| Compound | Symmetry | Method | Result |
|---|---|---|---|
| AlSnAsO6 | P-31c | DFT (r2SCAN) | occupation n_3p per Al atom 0.6; occupied Al 3p band centre relative to the VBM -3.86 eV; occupation n_5s per Sn atom 0.7; occupied Sn 5s band centre relative to the VBM -6.94 eV; occupation n_5p per Sn atom 0.9; occupied Sn 5p band centre relative to the VBM -4.50 eV |
| CaNiGeSi | Cmcm | DFT (r2SCAN) | occupation n_3p per Si atom 3.2; occupied Si 3p band center relative to the Fermi level -3.60 eV |
| CoFe3 | No. 139 | DFT (r2SCAN) | occupation n_3d per Fe atom 6.8; occupied Fe 3d band center relative to the Fermi level -2.53 eV; occupation n_3d per Co atom 7.8; occupied Co 3d band center relative to the Fermi level -2.62 eV |
| K3DyY2O6 | C2/m | DFT (r2SCAN) | occupation n_3p per K atom 6.0; occupied K 3p band centre relative to the VBM -12.18 eV; occupation n_5d per Dy atom 1.3; occupied Dy 5d band centre relative to the VBM -1.59 eV; occupation n_4d per Y atom 1.2; occupied Y 4d band centre relative to the VBM -1.55 eV |